When ZnSe (P63mc) is measured, the density is 5.266 g/cm³ (wurtzite) and a = 3.996, c = 6.55 Å (wurtzite). r2SCAN predicts that wurtzite ZnSe has a ρ of 5.269 g/cm³, a mean nearest-neighbour (NN) spacing of 2.453 Å, an a of 3.999 Å, a unit cell dimension c of 6.571 Å and an average distance from the Se site to its 4 nearest neighbors of 2.454 Å.